Simulation summary

| Crystal | System | Theory | Mean N–Mo bond distance between adsorbate and surface [Å] | Mean C–Mo bond distance between adsorbate and surface [Å] | Mean Q<sub>Bader</sub> of a molecule's largest adsorbed fragment [e] | Change in cell dipole moment relative to the uninhibited surface, positive with the positive end outward [e Å] |
|---|---|---|---|---|---|---|
| bare Mo(110) | inhibitor layer of aniline (bound by aniline → C6H6N* + ½ H2), 1.54 nm² cell, 0.7 molecules per nm² | r2SCAN+rVV10 | 2.23 | 2.41 | -1.42 | 0.50 |